DFT results

Compound & Space group & Case & Method & Remark & Formation energy [eV] \\
\hline
cubic Hf-Pd compound Hf$_{2}$Pd & Fd$\bar{3}$m & neutral antisite Pd on the Hf sublattice ($\mathrm{Pd_{Hf}}$) (14-fold site), in the hafnium-rich limit, using a cell of 24 atoms & SOGGA & doubtful: it includes the strain energy of another functional's geometry & 1.1 \\
HfTiNi2Cu2Ga2 & P-4m2 & neutral Ti vacancy, 32-atom cell, from the pure elements & DFT-HSE06 & doubtful: it includes the strain energy of another functional's geometry & 0.4 \\